DFT results

ordered Sn0.375Si0.625 (R3m, #160) by MACE-MPA-0 (machine-learned potential) → cell volume per atom 25.7 A^3/atom
InGaAl2N4 (I-4), -1.5% biaxial strain in the (001) plane by CHGNet 0.3.0 (machine-learned potential) → cell volume per atom 12.0 A^3/atom
As2La2O2PdZn (P-4m2, #115) by MACE-MPA-0 (machine-learned potential) → cell volume per atom 18.4 A^3/atom
GaInS2Se (Cm, #8) by DFT (PBEsol) (remark: doubtful: it relaxed to a cell whose proportions differ from the given one's by over 8%) → cell volume per atom 24.3 A^3/atom
AgRu (P3m1, #156) by DFT (PBEsol) → cell volume per atom 14.9 A^3/atom
InNiO2 (C2/m) by HSE06 hybrid DFT → cell volume per atom 12.1 A^3/atom
GeIn2S (I-42d, #122) by r2SCAN meta-GGA → cell volume per atom 27.8 A^3/atom
WC-type BRu, under biaxial strain of -2% in the (10-10) plane by DFT (PBEsol) → cell volume per atom 9.7 A^3/atom